crystal  space group  theory  result  experimental value
Nb2CaO4  Pbcm  r2SCAN+rVV10  ρ 5.52 g cm⁻³; E_compound − E_competing phases 17 meV atom⁻¹; cohesive energy (E_coh) 6.82 eV per atom  -
Ti4N5  I4/m  r²SCAN  ρ 4.74 g cm⁻³; E_compound − E_competing phases 43 meV atom⁻¹; cohesive energy (E_coh) 6.47 eV per atom; density of states at the Fermi energy 0.22 per eV per atom  -
Al4Be2Fe  Cmcm  r²SCAN  ρ 3.35 g cm⁻³; E_compound − E_competing phases 105 meV atom⁻¹; cohesive energy (E_coh) 3.86 eV per atom; density of states at the Fermi energy 0.27 per eV per atom  -
YCa3Te4  Cmmm  r2SCAN+rVV10  ρ 4.84 g cm⁻³; E_compound − E_competing phases 21 meV atom⁻¹; cohesive energy (E_coh) 4.44 eV per atom; density of states at the Fermi energy 0.28 per eV per atom  -
ilmenite-type SnTiO3  -  r²SCAN  ρ 4.43 g cm⁻³; E_compound − E_competing phases 11 meV atom⁻¹; cohesive energy (E_coh) 5.84 eV per atom  -
LiI  Fm-3m  r2SCAN+D4  ρ 4.15 g cm⁻³; E_compound − E_competing phases 13 meV atom⁻¹  density 4.115 g/cm³ (NaCl structure)
Mg2Mo3O8  R3m  r²SCAN  ρ 5.09 g cm⁻³; cohesive energy (E_coh) 5.65 eV per atom  -
CdAgSc  I4mm  r2SCAN+rVV10  ρ 7.51 g cm⁻³; E_compound − E_competing phases 55 meV atom⁻¹; cohesive energy (E_coh) 3.14 eV per atom; density of states at the Fermi energy 0.33 per eV per atom  -
Hf4Cr3Na2Si3O24  C2  r²SCAN  ρ 4.13 g cm⁻³; cohesive energy (E_coh) 6.11 eV per atom  -
MoSnO4  C2/c  r2SCAN+U  ρ 5.09 g cm⁻³; E_compound − E_competing phases 250 meV atom⁻¹  -
BeCsB3O6  Pna21  r²SCAN  ρ 3.21 g cm⁻³; E_compound − E_competing phases 30 meV atom⁻¹; cohesive energy (E_coh) 6.28 eV per atom  -
SrCaO4  C2  r2SCAN+rVV10  ρ 3.99 g cm⁻³; E_compound − E_competing phases 12 meV atom⁻¹; cohesive energy (E_coh) 4.78 eV per atom  -
AlPt3  P4/mbm  r²SCAN  ρ 17.25 g cm⁻³; E_compound − E_competing phases -37 meV atom⁻¹; cohesive energy (E_coh) 5.88 eV per atom; density of states at the Fermi energy 0.51 per eV per atom  AlPt3 (phase not stated): density 17.453 g/cm³ (X-ray)
Nb4C3Cl2  P-3m1  r2SCAN+rVV10  ρ 6.28 g cm⁻³; E_compound − E_competing phases 33 meV atom⁻¹; cohesive energy (E_coh) 6.81 eV per atom; density of states at the Fermi energy 0.28 per eV per atom  -
ScRbF3  R-3m  r²SCAN  ρ 3.86 g cm⁻³; E_compound − E_competing phases 186 meV atom⁻¹; cohesive energy (E_coh) 4.83 eV per atom  -
BiCaSbO6  P312  r²SCAN  ρ 6.12 g cm⁻³; E_compound − E_competing phases 42 meV atom⁻¹; cohesive energy (E_coh) 4.40 eV per atom  -